Simulation summary

compound & symmetry & system & functional & remark & result \\
\hline
NdRh2P2 & #129 & - & BEEF-vdW & - & computed E$_{gap}$ 0.00 eV \\
RuTlF$_{6}$ & R$\bar{3}$m & - & r2SCAN meta-GGA & - & hole effective mass m$_{h}$* harmonically averaged over directions 2.114 m₀; maximum local spin moment 1.830 Bohr magnetons \\
(111) Fr$_{2}$PdBr$_{6}$ surface & Fm$\bar{3}$m & 6.2 Å thick layer & r2SCAN meta-GGA & - & surface formation energy 0.09 J m-2 \\
Ru$_{2}$CoNi$_{3}$ & P3m1 & - & TM & - & magnetic moment per atom 0.54 μ_B/atom \\
(001) Mg$_{5}$Rh$_{6}$Cu surface & Immm & 19.4 Å thick layer & HSE12 & - & electronic density of states near the Fermi level (within about 0.2 eV) 0.452 states/eV per atom \\
RuIrCu$_{2}$Al$_{8}$ & P422 & neutral missing iridium atom, 48-atom supercell, referenced to the pure elements & DFT-LDA & doubtful: it includes the strain energy of another functional's geometry & energy of formation 2.64 eV \\
BaCaZnN$_{2}$ & I4mm & - & r2SCAN meta-GGA & - & mean atomic volume 19.8 Å³/atom \\
W$_{2}$RuPt & I4/mmm & neutral missing platinum atom, supercell of 32 atoms & r2SCAN meta-GGA & - & electronic density of states near the Fermi level (within about 0.4 eV) 0.535 states/eV per atom \\
PtTe & R$\bar{3}$m & substitutional tungsten on the platinum site, 1/14 substitution & r²SCAN+rVV10 & - & lattice constant a 3.973 Å; unit cell dimension c 20.26 Å; average bond length at the dopant site (6 nearest neighbors) 2.658 Å; volume change per atom 0.653 % \\
(100) Ti$_{6}$IrCo surface & I4/mmm & 6.4 Å thick layer & DFT (PBEsol) & - & computed E$_{gap}$ 0.00 eV \\
MgTi$_{2}$Ga$_{2}$ & P4/mbm & - & PET-MAD-S 1.6 (machine-learned potential) & - & formation energy -0.35 eV/atom \\
Hf$_{8}$C$_{4}$N & R$\bar{3}$m & - & r2SCAN meta-GGA & - & mean atomic volume 15.0 Å³/atom \\